AM05 predicts that MgZnSeTe [R3m] has a lowest zone-centre optic mode frequency (negative when imaginary) of 37.09 cm⁻¹. DFT-PBEsol predicts that Cr$_{2}$Te$_{3}$ (chromium(III) telluride) [R$\bar{3}$] has a heat of formation of -0.13 eV/atom. DFT-r2SCAN predicts that TlFeSe2 [C2/m] (-2% uniaxial strain along [010]) (remark: not the ground state; doubtful) has a DOS within ~0.2 eV of E$_{F}$ of 0.721 states/eV per atom, a strain energy of 3.029 meV per atom and a σ (uniaxial, tension positive) of -1.922 GPa. LAK predicts that Sn$_{5}$SiC$_{4}$ [Cm] has a DOS within ~0.2 eV of E$_{F}$ of 0.304 states/eV per atom. DFT-r2SCAN predicts that an ultrathin sheet of HfSn$_{2}$S$_{6}$ (+1.2% biaxial strain in its plane) has an avg. NN distance r$_{NN}$ of 2.567 Å, a distance between the outermost atomic planes of 2.884 Å, a shortest Sn–neighbor distance in the first coordination shell of 2.573 Å and a largest Sn–ligand distance in the first coordination shell of 2.607 Å. DFT-PBEsol gives GeSi8C [R3m] (on the lattice of SnSi8C) a DOS within ~0.2 eV of E$_{F}$ of 0.078 states/eV per atom, a G$_{H}$ of 55.55 GPa, a Young's modulus (Voigt–Reuss–Hill average) of 134.9 GPa, an elastic constant C$_{11}$ of 146.9 GPa, an elastic constant C$_{12}$ of 48.27 GPa and an elastic constant C$_{13}$ of 31.55 GPa. PBEsol+SOC predicts that CrNi$_{5}$ [P4/mmm] has a magnetic moment of 0.32 μB/atom. DFT-HSE06 predicts that Ti$_{2}$CoNiSi$_{2}$ [R3m] has a calculated VBM–CBM gap of 0.00 eV. rVV10 predicts that TaSn2Pt2Se10 [P-3m1] has a DOS within ~0.4 eV of E$_{F}$ of 0.293 states/eV per atom. LDA (VWN) predicts that HfTiPt$_{9}$In [I4/mmm] (at 8 GPa) has a DOS within ~0.4 eV of E$_{F}$ of 0.397 states/eV per atom. MACE-MPA-0 (machine-learned potential) predicts that Ir2PbGa2 [P63/mmc] has a G$_{H}$ of 32.82 GPa, a Young's modulus (Voigt–Reuss–Hill average) of 89.66 GPa, an elastic constant C$_{11}$ of 129.4 GPa, an elastic constant C$_{12}$ of 90.28 GPa, an elastic constant C$_{13}$ of 100.8 GPa and an elastic constant C$_{33}$ of 181.7 GPa. DFT-PBEsol gives Mn$_{3}$Fe$_{3}$Pt$_{2}$Ni$_{2}$ [P4mm] a DOS within ~0.2 eV of E$_{F}$ of 0.803 states/eV per atom, a spin polarization ratio near the Fermi energy of -3.70 % and a largest atomic spin magnetic moment of 3.519 μB.